Computed values

SiO adsorbed on the Ir (111) facet / rev-vdW-DF2 (remark: this method missed its lab check) / adsorption energy (negative if bound) -2.95 eV / formation energy (against H2O(g), SiH4(g) and H2(g)) -1.64 eV
wurtzite ZnO (space group P6_3mc), Sb dopant on a Zn site, charge +1, no free-carrier scattering, 1e20 defects/cm³ / HSE06 (partly with r2SCAN force constants) + T-matrix and Boltzmann transport (remark: the same calculation in r2SCAN missed its lab check on dopants that give free carriers; the defect's scattering is probably a little low; the longest shear waves are probably too slow) / mean phonon-defect scattering rate (0.5 THz) 0.69 ns⁻¹ / mean phonon-defect scattering rate (1 THz) 15 ns⁻¹
HfCl4 on GaN(10-10) with NH2 on all top Ga sites and H on all top N sites, one per site, coverage 1.01 per nm², intact / ωB97M-V//r2SCAN+rVV10 (remark: not checked against measurements) / adsorption energy (negative if bound) -2.62 eV
gaseous InF3(OMe2), name: (dimethyl ether)trifluoroindium / ωB97M-V//ωB97X-D3(BJ) (remark: not checked against measurements) / vertical ionization energy 12.04 eV / adiabatic ionization energy (the cation is in loosely held pieces) 10.40 eV / vertical electron affinity 0.14 eV / adiabatic electron affinity (the anion is in loosely held pieces) 1.58 eV / anion vertical detachment energy (the anion is in loosely held pieces) 3.84 eV
Al_i in Si-rich a-SiN:H with 13 at.% H, mean over cells' lowest sites / r2SCAN+rVV10 on r2SCAN geometries (remark: not checked against measurements; the glass is a bond-switching model; a charge between them is left out, as it didn't stay on the guest; inside a band) / transition level above valence band (+3/+1) -0.36 eV
bare Mo(110) versus amorphous SiO2 with 4.1 OH per nm², initial uptake of tricarbonyl(trimethylenemethane)ruthenium after the inhibitor butanal (100 Pa; a full layer wherever it stays), precursor at 10 Pa / transition-state theory on rev-vdW-DF2//r2SCAN+rVV10 (no better than guessing on published processes) (remark: this method missed its lab check on sticking probabilities; first steps on ideal surfaces, not a film's selectivity; one patch of a glass that a learned potential made; the limits are for a further step that takes 1 s or no time; the reference surface relaxed to a lower form; the slab has a lower form; this approach missed its lab check on selectivity; uptake on Mo(110) may be too high) / lower limit of log10 of the uptake rate on Mo(110) over that on SiO2 (250 °C) -27.3 / lower limit of log10 of the uptake rate on Mo(110) over that on SiO2 (350 °C) -23.1 / upper limit of log10 of the uptake rate on Mo(110) over that on SiO2 (250 °C) -24.9 / upper limit of log10 of the uptake rate on Mo(110) over that on SiO2 (350 °C) -19.1
AlN(10-10) with coadsorbed NH2 and H, one on each first-layer Al and N atom, respectively, C atom (in C2H5Al; bonded to 2 H, C and Al) of the adsorbed product of the step N-H* + N-AlEt2* → (N)2AlEt* + C2H6 (earlier: AlEt3 monomer binds at N-H and loses Et as C2H6), coverage 1.08 per nm² / HSE06 ΔSCF on r2SCAN+rVV10 geometries (remark: its lab check passed, but had no case like this; the product may have lower forms) / core-level C 1s binding energy (from the vacuum level of the adsorbate-free surface, calibrated to one measured line) 287.99 eV
Ti2Sn3 (space group Cmce), r2SCAN structure, axes a < c < b / r2SCAN meta-GGA / product ρλ of resistivity and mean free path (constant mean free path, along a) 33.8 ×10⁻¹⁶ Ω m² / product ρλ of resistivity and mean free path (constant mean free path, along b) 56.9 ×10⁻¹⁶ Ω m² / product ρλ of resistivity and mean free path (constant mean free path, along c) 25.0 ×10⁻¹⁶ Ω m² / product ρλ of resistivity and mean free path (constant mean free path, from the conductivity's mean over directions) 34.4 ×10⁻¹⁶ Ω m²
amorphous carbon-doped silicon oxide (SiCOH) with a methyl/Si molar ratio of two thirds (represented by Si27C18O45H54), reaction Si-O + HCl → Si-Cl + H-O of one molecule with one Si-O bond, mean over 3 typical bonds / rev-vdW-DF2 on r2SCAN+rVV10 geometries (remark: barely checked against measurements; the glass is a bond-switching model; probably about 0.2 eV too low, to judge by coupled cluster on molecules) / transition-state energy (relative to the free gas and the empty glass) 1.23 eV / activation barrier (from the molecule's lowest state beside the bond) 1.59 eV
reaction MoCl4* + SiCl3* → MoCl3* + SiCl4* on Si-terminated hexagonal MoSi2(10-11) / harmonic transition-state theory on optB88-vdW//rev-vdW-DF2 (remark: the same calculation in rev-vdW-DF2 missed its lab check on barriers; the surface itself rearranges; only an estimate, as no saddle converged; further bonds break past the saddle) / log10 of the forward rate constant in s⁻¹ (200 °C, per site at unit coverages) 8.9 / log10 of the forward rate constant in s⁻¹ (300 °C, per site at unit coverages) 9.5 / log10 of the forward rate constant in s⁻¹ (400 °C, per site at unit coverages) 9.9 / log10 of the backward rate constant in s⁻¹ (300 °C, per site at unit coverages) 6.7
amorphous phase of In-Ga-Zn-O with 1:1:4 cation stoichiometry, In atom (neighbours O at 2.01, 2.08, 2.10 and 2.24 Å; nearest metal Zn at 3.12 Å; 2.66 Å from the defect) at an O vacancy (charge +2; the missing O was bonded to 1 In, 1 Ga and 2 Zn; nearest metals Ga at 2.0 Å, Zn at 2.1 Å, Zn at 2.6 Å, In at 2.7 Å and Zn at 3.2 Å) / HSE06 ΔSCF on r2SCAN geometries (remark: not checked against measurements; a learned potential made the glass; includes a lasting rearrangement of the glass; without the cell's charged background, about 0.2 eV higher per unit of positive charge) / core-level In 3d binding-energy shift (relative to its element's mean in the defect-free film) 0.43 eV
amorphous InGaZnO4 cooled from the melt at 270 K/ps, O atom (bonded to 3 In and 1 Zn at 2.07 to 2.17 Å), defect-free, quenched sample 5 / HSE06 on r2SCAN geometries (remark: such values missed their lab check; a learned potential made the glass) / quadrupole coupling C_Q of ¹⁷O 1.77 MHz